Simulation summary

| compound | space group | method | F_vib including zero-point energy at 50 K [meV per atom] | F_vib including zero-point energy at 100 K [meV per atom] | F_vib including zero-point energy at 200 K [meV per atom] | F_vib including zero-point energy at 298 K [meV per atom] | F_vib including zero-point energy at 600 K [meV per atom] | F_vib including zero-point energy at 1000 K [meV per atom] |
|---|---|---|---|---|---|---|---|---|
| Sr4GeN4 | C2/c | DFT (r2SCAN) | 49 | 46 | 32 | 9 | -101 | -304 |
| Ag2SiP2 | I-42d | DFT (r2SCAN) | 40 | 35 | 15 | -15 | -147 | -379 |
| LiInMo3O8 | P3m1 | r²SCAN+U | 77 | 76 | 70 | 57 | -15 | -165 |
| La4Ti3O12 | R-3 | DFT (r2SCAN) | 60 | 59 | 48 | 30 | -63 | -243 |